Computed values

WP (I41md)
functional: WC
remark: doubtful: it includes the strain energy of another functional's geometry
formation energy: -0.44 eV atom⁻¹

NbSnS4 (P2/m), sheet, 2 layers
functional: r²SCAN+D3(BJ)-ATM
cleavage energy: 0.28 J m-2